Calculated properties

* YWN3 (R3c), -3% uniaxial strain along [11-20]: DFT (r2SCAN) (remark: doubtful: two programs disagree under PBEsol) static permittivity 74.1
* tetragonal WNi2Au (No. 123): MACE-MPA-0 (machine-learned potential) (remark: without LO-TO splitting) top optical phonon 210 cm-1
* rhombohedral BaZrO3 (No. 167): DFT (r2SCAN) (remark: doubtful) highest zone-centre vibration of the computed cell 800.5 cm⁻¹
* trigonal Cd3Zn3S5Se (No. 156): PBE0 theoretical smallest direct gap 2.967 eV
* monoclinic ordered Sc0.375In0.375Al0.25N (No. 10): hybrid DFT (HSE06) theoretical smallest direct gap 3.341 eV
* tetragonal Hf2FeRh (No. 123): DFT (r2SCAN) net moment 0.21 μB/atom
* monoclinic ordered Ba0.5Sr0.5LaI5 (No. 5): hybrid DFT (HSE06) theoretical band gap 3.23 eV
* monoclinic Mg2Nb2O7 (No. 12): PET-OMAD-S (machine-learned potential) lowest optical phonon at the zone centre (negative if imaginary) 11.06 cm⁻¹
* chalcopyrite CuInSe2: revPBE0 theoretical band gap 1.43 eV; vs lab value: band gap 1.0 eV (chalcopyrite, direct)
* double perovskite Ba2YSbO6: GW (G₀W₀@r²SCAN) theoretical band gap 6.19 eV
* orthorhombic ScPdCu (No. 63): DFT (PBEsol) phonon-limited resistivity at 300 K 17.9 μΩ cm
* MgRh2In (Fm-3m): DFT (PBEsol) volume 15.4 Å³/atom